First-principles data

| Formula | Symmetry | Method | Remark | net spin moment [μ_B/atom] |
|---|---|---|---|---|
| FeTi2MoO7 | P-1, No. 2 | r²SCAN+U | the magnetic order is undecided | 0.2 |
| Nb2CoRhB2 | P2_1/m, No. 11 | DFT (r2SCAN) | - | 0.0 |
| NaCu2NbS4 | Ama2, No. 40 | r²SCAN+rVV10 | - | 0.0 |
| NaLiTiO3 | C2/m | DFT (r2SCAN) | - | 0.0 |
| TlSb | Pm-3m, No. 221 | DFT (LDA) | - | 0.0 |
| Hf3Fe2IrSb3 | Imm2, No. 44 | DFT (PBE) | - | 0.2 |
| MgSi4B2 | Cmcm, No. 63 | DFT (PBE) | - | 0.0 |
| Na2OsTaO6 | P2_1/m, No. 11 | DFT (r2SCAN) | - | 0.0 |
| SrPd2AuZn2 | Cmmm, No. 65 | DFT (r2SCAN) | - | 0.0 |
| Ba3Fe2O7 | Cmcm, No. 63 | hybrid DFT (HSE06) | - | 0.0 |
| ScCo2B | Fm-3m, No. 225 | DFT (PBE) | - | 0.0 |
| TlPaSe3 | Pm-3m, No. 221 | r²SCAN+rVV10 | - | 0.0 |
| BeGaAsTe | Pmn21 | DFT (r2SCAN) | - | 0.0 |
| MoSI | P2_1/m, No. 11 | DFT (r2SCAN) | - | 0.0 |
| U4Zn7Ga6 | Im-3m | DFT (PBE) | - | 0.0 |
| CeCu3Al6 | Amm2, No. 38 | DFT (PBE) | - | 0.1 |
| Lu2Tl3 | Fdd2, No. 43 | DFT (r2SCAN) | - | 0.0 |
| MnSc2TaN4 | Cmcm, No. 63 | DFT (r2SCAN) | - | 0.0 |
| NaBeN | P42/mmc | r²SCAN+rVV10 | - | 0.0 |
| V3CN | Fddd, No. 70 | DFT (r2SCAN) | - | 0.0 |
| HfTe5 | Cmcm | r²SCAN+rVV10 | - | 0.0 |
| Ti7S12 | P-1, No. 2 | DFT (r2SCAN) | - | 0.0 |
| LiLa2RuO6 | P4_2/n, No. 86 | DFT (r2SCAN) | - | 0.0 |
| Y6NiIn2 | Immm | DFT (r2SCAN) | - | 0.0 |
| VBrF | R-3m, No. 166 | r²SCAN+rVV10 | - | 0.0 |
| SmRh3B2 | P6/mmm, No. 191 | DFT (r2SCAN) | 4f moments left out | 0.0 |
| NaSr4N2I3 | P-6m2, No. 187 | DFT (r2SCAN) | - | 0.0 |
| AgBiOBr2 | P2_1/m, No. 11 | r²SCAN+rVV10 | - | 0.0 |
| CeRu6B3 | P-6, No. 174 | DFT (r2SCAN) | the magnetic order is undecided | 0.1 |
| TlTbF6 | Amm2, No. 38 | r²SCAN+rVV10 | 4f moments left out | 0.0 |
| Fe8Co7Cu | Pm-3m, No. 221 | DFT (r2SCAN) | - | 2.3 |
| TiO2 | C2/m | r²SCANh | - | 0.0 |